{"formula": "KPtF₆(112̄0) surface", "sg": "R3̄m", "case": "film thickness 11.4 Å", "xc": "GGA-PBEsol", "calculated band gap [eV]": 0.00}
{"formula": "YSc2S3", "sg": "P-3m1", "case": "(10-10) surface, 6.4 Å film", "xc": "DFT-LDA", "remark": "doubtful: it includes the strain energy of another functional's geometry", "surface energy γ [J/m^2]": 1.57}
{"formula": "FrK₂Ag₃Bi₂", "sg": "R3̄m", "xc": "HSE", "calculated band gap [eV]": 1.44}
{"formula": "WAl(110) surface", "sg": "P4/nmm", "case": "film thickness 11.5 Å", "xc": "GGA-PBEsol", "surface energy γ [J/m^2]": 2.16}
{"formula": "Ti₂Ta₂Zn(010) surface", "sg": "Fmmm", "case": "film thickness 8.7 Å", "xc": "HSE", "WF [eV]": 4.47}
{"formula": "NiVO₄", "sg": "Imma", "xc": "r²SCAN", "lattice parameter along the a axis [angstrom]": 5.696, "cell length b [angstrom]": 6.103, "lattice constant c [angstrom]": 6.742}
{"formula": "SrAg₂SbAs(100) surface", "sg": "P4/nmm", "case": "film thickness 11.5 Å", "xc": "r²SCAN", "surface energy γ [J/m^2]": 0.63}
{"formula": "fcc Pd", "case": "substitutional zirconium dopant, substitution level 1/27", "xc": "HSE", "substitution energy [eV]": -5.24}
{"formula": "MoIn2SbO8", "sg": "Cmmm", "case": "neutral O vacancy (next to 1 In, 1 Mo and 1 Sb), 24-atom cell, from the pure elements", "xc": "r²SCAN", "remark": "not the ground state; doubtful", "ΔEf [eV]": 3.84}
{"formula": "Ca8BiSbTe4Br2", "sg": "C222", "xc": "TM", "hole effective mass mh* harmonically averaged over directions [mₑ]": 0.320, "median ħω of optical transitions [eV]": 4.188}
{"formula": "CoPt₂Cu₄(010) surface", "sg": "Immm", "case": "film thickness 7.2 Å", "xc": "r²SCAN", "D(E) averaged from about 0.2 eV below to about 0.2 eV above EF [states/eV per atom]": 0.459, "spin polarization ratio near the Fermi energy [%]": -26.39, "maximum site-projected spin moment [μB]": 2.258}
{"formula": "NaYSSe", "sg": "R3m", "case": "selenium-site iodine, substitution level 1/7", "xc": "SG4", "remark": "doubtful: it includes the strain energy of another functional's geometry", "substitution energy [eV]": 1.23}
{"formula": "Mg2Y3CrS8", "sg": "R-3m", "case": "As substituting for S (next to 1 Mg and 3 Y), 1 in 16", "xc": "r²SCAN+rVV10", "remark": "doubtful", "net magnetic moment of the simulation cell (spin only) [μB]": 6.997}
{"formula": "Zn3SiGe2P6", "sg": "C2", "xc": "PBEsol+D3(BJ)", "me* [mₑ]": 0.18}
{"formula": "Cs₂GeCl₅Br(100) surface", "sg": "I4mm", "case": "film thickness 14.7 Å", "xc": "HISS", "electron affinity [eV]": 4.24}
{"formula": "ScAgHfS₄", "sg": "Imma", "xc": "LC-ωPBE", "calculated band gap [eV]": 6.23}